DFT results

DFT-r2SCAN predicts that Ba2LaBiO6 (Fm-3m) has a zz component of the Ba electric-field-gradient tensor in its principal axis system of 0.00 ×10²¹ V/m², a zz component of the La electric-field-gradient tensor in its principal axis system of 0.00 ×10²¹ V/m², a zz component of the Bi electric-field-gradient tensor in its principal axis system of 0.00 ×10²¹ V/m², a zz component of the O electric-field-gradient tensor in its principal axis system of 6.39 ×10²¹ V/m², a ηQ(O) of 0.00 and a size of the O NMR quadrupolar coupling CQ of 3.95 MHz.